DFT results

Si/Ti-terminated (131) surface of C54-structured TiSi2 containing one B-on-Si point defect at a depth of 0.5 Å, axes a < b < c
functional: rev-vdW-DF2
remark: this method missed its lab check on pure metals; a host atom moved far off its site
substitution energy (B taken from gaseous BH3 minus 3/2 H2, Si returned to solid Si): -0.26 eV
segregation energy (from the like site 4.6 Å deep, negative if this site is favored): -0.86 eV

Cu(110) with one Cu atom 3.7 Å below the surface replaced by Br
functional: r²SCAN+rVV10 on rescaled rev-vdW-DF2 geometries
remark: the same calculation in rev-vdW-DF2 missed its lab check on pure metals
substitution energy (Br taken from gaseous HBr minus ½ H2, Cu returned to solid Cu): 2.58 eV

W(100) with one W atom 3.1 Å below the surface replaced by Pt
functional: r²SCAN+rVV10 on rescaled rev-vdW-DF2 geometries
remark: the same calculation in rev-vdW-DF2 missed its lab check on pure metals
substitution energy (Pt taken from solid Pt, W returned to solid W): 1.16 eV
segregation energy (from the like site 4.6 Å deep, negative if this site is favored): 0.33 eV

Mo in place of one Ru atom 4.6 Å below the Ru(10-10) surface
functional: RPBE on rescaled rev-vdW-DF2 geometries
remark: the same calculation in rev-vdW-DF2 missed its lab check on pure metals
substitution energy (Mo taken from solid Mo, Ru returned to solid Ru): -0.25 eV

Rh in place of one Al atom 2.2 Å below the Al/Ir-terminated IrAl(110) surface
functional: BEEF-vdW on rescaled rev-vdW-DF2 geometries
remark: the same calculation in rev-vdW-DF2 missed its lab check on pure metals
substitution energy (Rh taken from solid Rh, Al returned to solid Al): 2.98 eV
segregation energy (from the like site 4.4 Å deep, negative if this site is favored): -0.33 eV

stepped Mo(321) slab with one Ge-for-Mo substitution in its topmost atomic plane
functional: RPBE on rescaled rev-vdW-DF2 geometries
remark: the same calculation in rev-vdW-DF2 missed its lab check on pure metals
substitution energy (Ge taken from solid Ge, Mo returned to solid Mo): -1.85 eV
segregation energy (from the like site 4.0 Å deep, negative if this site is favored): -2.03 eV

Cu substituting for one Si atom in the top layer of the Ni/Si-terminated NiSi(111) surface, axes b < a < c
functional: RPBE on rescaled rev-vdW-DF2 geometries
remark: the same calculation in rev-vdW-DF2 missed its lab check on pure metals
substitution energy (Cu taken from solid Cu, Si returned to solid Si): 0.73 eV
segregation energy (from the like site 4.9 Å deep, negative if this site is favored): -0.40 eV

Ni in place of one Al atom 4.7 Å below the Al(111) surface
functional: BEEF-vdW on rescaled rev-vdW-DF2 geometries
remark: the same calculation in rev-vdW-DF2 missed its lab check on pure metals
substitution energy (Ni taken from ferromagnetic solid Ni, Al returned to solid Al): -0.79 eV

Mo in place of one Si atom 4.5 Å below the Si-terminated hexagonal MoSi2(10-11) surface
functional: rev-vdW-DF2
remark: this method missed its lab check on pure metals
substitution energy (Mo taken from solid Mo, Si returned to solid Si): 2.26 eV

Br in place of one Rh atom 3.7 Å below the Rh(100) surface
functional: RPBE on rescaled rev-vdW-DF2 geometries
remark: the same calculation in rev-vdW-DF2 missed its lab check on pure metals
substitution energy (Br taken from gaseous HBr minus ½ H2, Rh returned to solid Rh): 3.56 eV

NiAl(110) slab with one Ag atom substituted at the Al site 2.1 Å below its Al/Ni-terminated surface
functional: r²SCAN+rVV10 on rescaled rev-vdW-DF2 geometries
remark: the same calculation in rev-vdW-DF2 missed its lab check on pure metals
substitution energy (Ag taken from solid Ag, Al returned to solid Al): 2.19 eV
segregation energy (from the like site 4.2 Å deep, negative if this site is favored): 0.28 eV

one fluorine atom incorporated on the scandium sublattice of Al3Sc at 0.2 Å below the Al/Sc-terminated (111) face, F relaxes off the site
functional: rev-vdW-DF2
remark: this method missed its lab check on pure metals
substitution energy (F taken from gaseous HF minus ½ H2, Sc returned to solid Sc): 0.49 eV
segregation energy (from the like site 4.9 Å deep, negative if this site is favored): -1.78 eV

substitutional Mg on one Si site 1.9 Å below the Si-terminated PtSi(011) surface, axes b < a < c
functional: r²SCAN+rVV10 on rescaled rev-vdW-DF2 geometries
remark: the same calculation in rev-vdW-DF2 missed its lab check on pure metals
substitution energy (Mg taken from solid Mg, Si returned to solid Si): 0.02 eV
segregation energy (from the like site 5.1 Å deep, negative if this site is favored): 0.56 eV

CoSi(100) slab with one Zn atom substituted at the Co site 3.0 Å below its Co/Si-terminated surface
functional: r²SCAN+rVV10 on rescaled rev-vdW-DF2 geometries
remark: the same calculation in rev-vdW-DF2 missed its lab check on pure metals; the slab may have a lower magnetic state; the clean slab may be magnetic
substitution energy (Zn taken from solid Zn, Co returned to ferromagnetic solid Co): 1.61 eV

Zn_Ta in TaSi2(10-12) (Si-terminated, site depth 1.2 Å)
functional: RPBE on rescaled rev-vdW-DF2 geometries
remark: the same calculation in rev-vdW-DF2 missed its lab check on pure metals
substitution energy (Zn taken from solid Zn, Ta returned to solid Ta): 1.71 eV
segregation energy (from the like site 4.2 Å deep, negative if this site is favored): -1.90 eV

B_Nb in NbSi2(10-12) (Si-terminated, site depth 3.3 Å), B relaxes off the site
functional: RPBE on rescaled rev-vdW-DF2 geometries
remark: the same calculation in rev-vdW-DF2 missed its lab check on pure metals; metastable, as the impurity lies lower away from the site
substitution energy (B taken from gaseous BH3 minus 3/2 H2, Nb returned to solid Nb): 3.06 eV

substitutional Ga on one Si site 4.4 Å below the Si-terminated (112) surface of tetragonal WSi2
functional: BEEF-vdW on rescaled rev-vdW-DF2 geometries
remark: the same calculation in rev-vdW-DF2 missed its lab check on pure metals
substitution energy (Ga taken from gaseous GaH3 minus 3/2 H2, Si returned to solid Si): -0.62 eV

Al-terminated Al3Ti(110) with one Al atom in the surface plane replaced by Ge
functional: r²SCAN+rVV10 on rescaled rev-vdW-DF2 geometries
remark: the same calculation in rev-vdW-DF2 missed its lab check on pure metals
substitution energy (Ge taken from solid Ge, Al returned to solid Al): -0.49 eV
segregation energy (from the like site 5.4 Å deep, negative if this site is favored): -0.44 eV

substitutional Sb on one Si site 4.6 Å below the Si-terminated NiSi2(111) surface
functional: RPBE on rescaled rev-vdW-DF2 geometries
remark: the same calculation in rev-vdW-DF2 missed its lab check on pure metals
substitution energy (Sb taken from gaseous SbH3 minus 3/2 H2, Si returned to solid Si): 0.73 eV

P_Ir in IrSi(011) (Si-terminated, site depth 3.5 Å), axes b < a < c
functional: rev-vdW-DF2
remark: this method missed its lab check on pure metals; a whole plane shifted sideways, so it may depend on the slab's size
substitution energy (P taken from gaseous PH3 minus 3/2 H2, Ir returned to solid Ir): 1.45 eV

S replacing one Ni atom at a depth of 4.4 Å in Ni-terminated δ-Ni2Si(100), axes b < a < c
functional: r²SCAN+rVV10 on rescaled rev-vdW-DF2 geometries
remark: the same calculation in rev-vdW-DF2 missed its lab check on pure metals; the clean slab may be magnetic
substitution energy (S taken from gaseous H2S minus H2, Ni returned to ferromagnetic solid Ni): 3.26 eV

Si in place of one Ti atom 5.1 Å below the Si/Ti-terminated Ti5Si3(0001) surface, Si relaxes off the site
functional: RPBE on rescaled rev-vdW-DF2 geometries
remark: the same calculation in rev-vdW-DF2 missed its lab check on pure metals
substitution energy (Si taken from solid Si, Ti returned to solid Ti): 2.27 eV

Ag in place of one Mo atom 1.5 Å below the Si-terminated Mo3Si(110) surface, Ag relaxes off the site
functional: r²SCAN+rVV10 on rescaled rev-vdW-DF2 geometries
remark: the same calculation in rev-vdW-DF2 missed its lab check on pure metals
substitution energy (Ag taken from solid Ag, Mo returned to solid Mo): 1.76 eV
segregation energy (from the like site 4.1 Å deep, negative if this site is favored): -1.21 eV

substitutional Hf at a top-layer Al site of the Al-terminated θ-CuAl2(001) surface
functional: RPBE on rescaled rev-vdW-DF2 geometries
remark: the same calculation in rev-vdW-DF2 missed its lab check on pure metals; run without spin, though it may be magnetic
substitution energy (Hf taken from solid Hf, Al returned to solid Al): 0.20 eV
segregation energy (from the like site 4.7 Å deep, negative if this site is favored): 0.51 eV